We ran r²SCAN+rVV10 on an isolated Ru adatom on Cu(111) (remark: this method missed its lab check on metal adatoms) and found that its adsorption energy from the free atom (negative if bound) is -3.453 eV.